Computed values

According to MACE-MPA-0 (machine-learned potential), the neutral V_S defect (site 3 of 3) in SbS in P-3m1 (in the sulfur-rich limit, using a cell of 36 atoms) (remark: doubtful: it includes the strain energy of another functional's geometry) has a formation energy of 1.2 eV. According to DFT-LDA, the neutral Mg_i defect in Mg2Rh2Zn in P4/mbm (relative to the pure elements, supercell of 40 atoms) (remark: doubtful: it includes the strain energy of another functional's geometry) has a formation energy of -0.5 eV. According to DFT (PBEsol), PdNiSn in P-62m has a density of states within about 0.2 eV of the Fermi level of 0.307 states/eV per atom. At the hybrid DFT (HSE06) level, the neutral V_Au defect in ZrAuInSn in Pmmm (relative to the pure elements, supercell of 32 atoms) (remark: doubtful: it includes the strain energy of another functional's geometry) shows a formation energy of 1.0 eV. According to DFT (r2SCAN), the Hf_Ta defect in Ta2Si in I4/mcm (site fraction 1/16) has a substitution energy of -0.2 eV. According to hybrid DFT (HSE06), a (11-20) thin film of FrZnBi (approximately 9 Å thick, with Sb on the outermost Bi sites) has a calculated band gap of 1.4 eV. According to HSEsol, the Ti_Yb defect in YbVO4 in I41/amd (site fraction 1/6) (remark: doubtful: the run may have ended in a false, metastable or unconverged electronic or spin state) has a net spin moment of the cell of 4 μB. At the hybrid DFT (HSE06) level, the PbSn2Te3 (0 1 0) surface in Immm (12.7 Å thick film) shows an ionization energy of 4.4 eV. At the DFT (PBEsol) level, TiMo8 in C2/m shows a density of states within about 0.2 eV of the Fermi level of 0.567 states/eV per atom. At the hybrid DFT (HSE06) level, the Bi_Te defect (site 1 of 6) in Sc2Te3 in P-1 (site fraction 1/24) (remark: doubtful: the k-mesh, or the interpolation on it, may be too coarse) shows a calculated widest gap near the Fermi level of 0.526 eV. According to DFT (PBEsol), the Ra2AuO3 (0 1 0) surface in Immm (8.9 Å thick film) has a surface energy of 0.4 J/m2. At the DFT (r2SCAN) level, the Si_Ge defect (5-fold site) in LaNiGe3 in I4mm (site fraction 1/15) shows a density of states within about 0.4 eV of the Fermi level of 0.250 states/eV per atom. According to DFT (PBEsol), Al4PAs2Sb in I-42m has a bulk modulus of 70 GPa. At the optB88-vdW level, Sr2As in I4/mmm shows a calculated band gap of 0.0 eV. At the hybrid DFT (HSE06) level, N substituting for C in GeSiCSn in I212121 (1 in 8) shows a substitution energy of -0.3 eV. According to SevenNet-l3i5 (machine-learned potential), the neutral V_F defect (11-fold site) in CaF2 in P-62m (in the calcium-rich limit, using a cell of 54 atoms) has a formation energy of 0.0 eV. According to DFT (r2SCAN), Hf7ZrC4S2O2 in Pm has a density of 11.36 g/cm³, a mean distance to the nearest neighbour of 2.314 Å, a lattice constant a of 5.766 Å, a lattice constant b of 3.320 Å, a lattice constant c of 11.50 Å and a β of the conventional cell of 99.72 °. According to hybrid DFT (HSE06), the RbSnCl3 (0 1 0) surface in Amm2 (7.6 Å thick film) (remark: doubtful: the cells may differ in a second way, such as a distortion that only some of them made, so their differences needn't come from the stated change) has an electron affinity of 2.5 eV. At the DFT (r2SCAN) level, SnSiGe4C2 in Pm shows a mean distance from Si to its nearest neighbour of 1.931 Å and a mean distance from Ge to its nearest neighbour of 2.212 Å. According to hybrid DFT (HSE06), the (11-20) surface of NaTl2CrCl6 in P-3m1 (13.8 Å film) has a largest spin moment on one atom of 2.878 μB. At the DFT (PBEsol) level, NaAuC2 in P4/mmm shows a volume of 18 Å³/atom. According to hybrid DFT (HSE06), AcCuTeO6 in P312 has a net magnetic moment of 0.2 μB/atom. According to rVV10, IrNiSe4 in C2/m has a formation energy of -0.2 eV/atom. At the DFT (PBEsol) level, VNi3RuSi3 in I212121 shows a mean distance from Ni to its 14 nearest neighbours of 2.645 Å. According to DFT (r2SCAN), the Ir3Rh2 (1 1 0) surface in I4/mmm (7.6 Å thick film) has a work function of 5.5 eV. According to DFT (PBEsol), the neutral V_Bi defect in EuBi2O4Br in P4/mmm (32 atoms per supercell) has a density of states within about 0.4 eV of the Fermi level of 0.662 states/eV per atom, a spin polarisation near the Fermi level of 85.55 %, a net spin moment of the cell of 21.01 μB and a largest spin moment on one atom of 5.885 μB. According to v2-sregTM, the (001) surface of Ti3Ni2Si4 in C2/m (13.6 Å film) has a work function of 3.9 eV. At the HSE06+D3 level, a sheet of As2Se3 in P-3m1 (2 layers) shows a mean distance to the nearest neighbour of 2.632 Å, a height between the outermost atoms of 15.99 Å and a mean spacing of the layers of 9.611 Å. According to DFT (PBEsol), BaCuBiAs in P4/nmm has a density of states within about 0.4 eV of the Fermi level of 0.529 states/eV per atom. According to rMS-RPBEl, Sb substituting for Sn (site 4 of 4) in Au2InSn3 in P-6m2 (1 in 18) has a density of states within about 0.4 eV of the Fermi level of 0.431 states/eV per atom. At the BLYP level, the ZrTaC2 (0 1 0) surface in Pmmn (9.1 Å thick film) (remark: doubtful: it includes the strain energy of another functional's geometry) shows a surface energy of 1.0 J/m2. According to DFT (r2SCAN), Ti3Te4 in C2/m has a volume of 24 Å³/atom.